Computed values

[r²SCAN] Rb2Pu2O5 (P4/mmm): d_NN(Pu–O) = 2.14 angstrom, d_NN(Rb–O) = 2.99 angstrom
[r²SCAN] TiVW14 intermetallic (Cmmm): d_NN(V–W) = 2.72 angstrom, shortest W–W bond length = 2.72 angstrom, d_NN(Ti–W) = 2.73 angstrom
[r²SCAN] MgScGaS4 (magnesium scandium gallium sulfide) (Imma): d_NN(Ga–S) = 2.28 angstrom, d_NN(Mg–S) = 2.56 angstrom, d_NN(Sc–S) = 2.56 angstrom
[r²SCAN] Ca2PtAlO6 (calcium platinum aluminum oxide) (P21/c): d_NN(Al–O) = 1.89 angstrom, d_NN(Pt–O) = 1.98 angstrom, d_NN(Ca–O) = 2.31 angstrom
[r2SCAN+U] Rb2CaNp3O12 (rubidium calcium neptunium oxide) (C2/m): d_NN(Np–O) = 1.86 angstrom, d_NN(Ca–O) = 2.32 angstrom, d_NN(Rb–O) = 3.05 angstrom
[r²SCAN] Rh2PtCu intermetallic (R3m): d_NN(Rh–Cu) = 2.61 angstrom, d_NN(Pt–Cu) = 2.65 angstrom, shortest Rh–Rh bond length = 2.65 angstrom
[r²SCAN] ScRhIn5 intermetallic (P4/mmm): d_NN(Rh–In) = 2.73 angstrom, shortest In–In bond length = 2.99 angstrom, d_NN(Sc–In) = 3.14 angstrom
[r2SCAN+rVV10] Ag3InGa8Se14 (silver indium gallium selenide) (Cm): d_NN(Ga–Se) = 2.37 angstrom, d_NN(Ag–Se) = 2.58 angstrom, d_NN(In–Se) = 3.37 angstrom
[r²SCAN] Li2CrZrS4 (P2/m): d_NN(Cr–S) = 2.46 angstrom, d_NN(Zr–S) = 2.54 angstrom, d_NN(Li–S) = 2.58 angstrom
[r2SCAN+rVV10] AsN4S4F5 (P21/m): d_NN(N–S) = 1.55 angstrom, d_NN(As–F) = 1.73 angstrom
[r²SCAN] RhPt3Zn (Cmcm): d_NN(Pt–Zn) = 2.68 angstrom, d_NN(Rh–Pt) = 2.70 angstrom
[r2SCAN+rVV10] Y8PtSb3Te4 (R-3m): d_NN(Y–Pt) = 2.84 angstrom, d_NN(Y–Sb) = 3.02 angstrom, d_NN(Y–Te) = 3.12 angstrom
[r2SCAN+U] ZnCoF5 (zinc cobalt fluoride) (C2/c): d_NN(Co–F) = 1.84 angstrom, d_NN(Zn–F) = 1.97 angstrom
[r²SCAN] IrCu5Al6 intermetallic (Immm): d_NN(Cu–Al) = 2.54 angstrom, d_NN(Ir–Al) = 2.58 angstrom
[r²SCAN] Na4BiSc3S8 (sodium bismuth scandium sulfide) (R-3m): d_NN(Sc–S) = 2.62 angstrom, d_NN(Bi–S) = 2.76 angstrom, d_NN(Na–S) = 2.79 angstrom
[r²SCAN] Sc4Au2O (scandium gold oxide) (I4/mmm): d_NN(Sc–O) = 2.16 angstrom, d_NN(Sc–Au) = 2.65 angstrom